formula & symmetry & method & mean Bader basin volume (Rb) [Å³] & mean Bader basin volume (U) [Å³] & mean Bader basin volume (Br) [Å³] \\
\hline
monoclinic Rb2UBr6 & P2_1/c, No. 14 & r²SCAN+U & 29.9 & 20.0 & 43.5 \\